Computed values

glassy Si$_{24}$Ta$_{40}$Ti$_{36}$; r2SCAN (remark: a learned potential made the glass; this method failed its lab check); κ$_{e}$ + κ$_{ph}$ at 300 K 4.14 W m-1 K-1; κ$_{e}$ at 300 K 3.72 W m-1 K-1; vibrational thermal conductivity κ$_{vib}$ (300 K) 0.42 W m-1 K-1
N$_{50}$Si$_{14}$Ta$_{36}$ glass; r2SCAN (remark: a learned potential made the glass; this method failed its lab check); κ$_{e}$ + κ$_{ph}$ at 300 K 1.50 W m-1 K-1; κ$_{e}$ at 300 K 1.01 W m-1 K-1; vibrational thermal conductivity κ$_{vib}$ (300 K) 0.49 W m-1 K-1
glassy Al$_{27}$Nb$_{18}$Ti$_{55}$; r2SCAN (remark: a learned potential made the glass; some cells are partly ordered; this method failed its lab check); κ$_{e}$ + κ$_{ph}$ at 300 K 4.68 W m-1 K-1; κ$_{e}$ at 300 K 3.97 W m-1 K-1; vibrational thermal conductivity κ$_{vib}$ (300 K) 0.71 W m-1 K-1
glassy Mo$_{79}$W$_{21}$; r2SCAN (remark: a learned potential made the glass; some cells are partly ordered; this method failed its lab check); κ$_{e}$ + κ$_{ph}$ at 300 K 7.94 W m-1 K-1; κ$_{e}$ at 300 K 7.22 W m-1 K-1; vibrational thermal conductivity κ$_{vib}$ (300 K) 0.72 W m-1 K-1
Mg$_{28}$N$_{19}$Ti$_{30}$Zr$_{23}$ glass; r2SCAN (remark: a learned potential made the glass; some cells are partly ordered; this method failed its lab check); κ$_{e}$ + κ$_{ph}$ at 300 K 3.82 W m-1 K-1; κ$_{e}$ at 300 K 3.26 W m-1 K-1; vibrational thermal conductivity κ$_{vib}$ (300 K) 0.56 W m-1 K-1
glassy Cu$_{0.5}$Nb$_{0.125}$Ni$_{0.125}$Ti$_{0.125}$Zr$_{0.125}$; r2SCAN (remark: a learned potential made the glass; this method failed its lab check); κ$_{e}$ + κ$_{ph}$ at 300 K 5.12 W m-1 K-1; κ$_{e}$ at 300 K 4.39 W m-1 K-1; vibrational thermal conductivity κ$_{vib}$ (300 K) 0.73 W m-1 K-1
amorphous Mo52Ta26Ti22; r2SCAN (remark: a learned potential made the glass; some cells are partly ordered; this method failed its lab check); κ$_{e}$ + κ$_{ph}$ at 300 K 6.37 W m-1 K-1; κ$_{e}$ at 300 K 5.78 W m-1 K-1; vibrational thermal conductivity κ$_{vib}$ (300 K) 0.59 W m-1 K-1
amorphous Mg45Ca36Zr19; r2SCAN (remark: a learned potential made the glass; the alloy has partly unmixed; this method failed its lab check); κ$_{e}$ + κ$_{ph}$ at 300 K 6.22 W m-1 K-1; κ$_{e}$ at 300 K 5.79 W m-1 K-1; vibrational thermal conductivity κ$_{vib}$ (300 K) 0.43 W m-1 K-1
B$_{40}$Mo$_{44}$Ti$_{10}$W$_{6}$ glass; r2SCAN (remark: a learned potential made the glass; this method failed its lab check); κ$_{e}$ + κ$_{ph}$ at 300 K 5.01 W m-1 K-1; κ$_{e}$ at 300 K 4.41 W m-1 K-1; vibrational thermal conductivity κ$_{vib}$ (300 K) 0.60 W m-1 K-1
glassy B$_{37}$Ta$_{5}$W$_{58}$; r2SCAN (remark: a learned potential made the glass; this method failed its lab check); κ$_{e}$ + κ$_{ph}$ at 300 K 4.87 W m-1 K-1; κ$_{e}$ at 300 K 4.34 W m-1 K-1; vibrational thermal conductivity κ$_{vib}$ (300 K) 0.53 W m-1 K-1
glassy Ti$_{28}$W$_{72}$; r2SCAN (remark: a learned potential made the glass; some cells are partly ordered; this method failed its lab check); κ$_{e}$ + κ$_{ph}$ at 300 K 5.58 W m-1 K-1; κ$_{e}$ at 300 K 5.09 W m-1 K-1; vibrational thermal conductivity κ$_{vib}$ (300 K) 0.50 W m-1 K-1
glassy Ni$_{25}$P$_{25}$Si$_{10}$W$_{40}$; r2SCAN (remark: a learned potential made the glass; this method failed its lab check); κ$_{e}$ + κ$_{ph}$ at 300 K 3.78 W m-1 K-1; κ$_{e}$ at 300 K 3.32 W m-1 K-1; vibrational thermal conductivity κ$_{vib}$ (300 K) 0.47 W m-1 K-1
glassy Ta$_{63}$Zr$_{37}$; r2SCAN (remark: a learned potential made the glass; some cells are partly ordered; this method failed its lab check); κ$_{e}$ + κ$_{ph}$ at 300 K 5.77 W m-1 K-1; κ$_{e}$ at 300 K 5.28 W m-1 K-1; vibrational thermal conductivity κ$_{vib}$ (300 K) 0.49 W m-1 K-1
Mo$_{36}$N$_{47}$Si$_{17}$ glass; r2SCAN (remark: a learned potential made the glass; this method failed its lab check); κ$_{e}$ + κ$_{ph}$ at 300 K 2.00 W m-1 K-1; κ$_{e}$ at 300 K 1.36 W m-1 K-1; vibrational thermal conductivity κ$_{vib}$ (300 K) 0.64 W m-1 K-1
glassy Ni$_{25}$P$_{25}$Ta$_{20}$W$_{30}$; r2SCAN (remark: a learned potential made the glass; this method failed its lab check); κ$_{e}$ + κ$_{ph}$ at 300 K 4.20 W m-1 K-1; κ$_{e}$ at 300 K 3.74 W m-1 K-1; vibrational thermal conductivity κ$_{vib}$ (300 K) 0.46 W m-1 K-1
glassy B$_{38}$W$_{62}$; r2SCAN (remark: a learned potential made the glass; this method failed its lab check); κ$_{e}$ + κ$_{ph}$ at 300 K 4.89 W m-1 K-1; κ$_{e}$ at 300 K 4.34 W m-1 K-1; vibrational thermal conductivity κ$_{vib}$ (300 K) 0.55 W m-1 K-1
amorphous Cu50Mo50; r2SCAN (remark: a learned potential made the glass; the alloy has partly unmixed; some cells are partly ordered; this method failed its lab check); κ$_{e}$ + κ$_{ph}$ at 300 K 6.74 W m-1 K-1; κ$_{e}$ at 300 K 5.89 W m-1 K-1; vibrational thermal conductivity κ$_{vib}$ (300 K) 0.85 W m-1 K-1
amorphous Mo70N30; r2SCAN (remark: a learned potential made the glass; some cells are partly ordered; this method failed its lab check); κ$_{e}$ + κ$_{ph}$ at 300 K 5.01 W m-1 K-1; κ$_{e}$ at 300 K 4.30 W m-1 K-1; vibrational thermal conductivity κ$_{vib}$ (300 K) 0.71 W m-1 K-1
Mo$_{0.6}$B$_{0.4}$ glass; r2SCAN (remark: a learned potential made the glass; this method failed its lab check); κ$_{e}$ + κ$_{ph}$ at 300 K 5.64 W m-1 K-1; κ$_{e}$ at 300 K 4.93 W m-1 K-1; vibrational thermal conductivity κ$_{vib}$ (300 K) 0.71 W m-1 K-1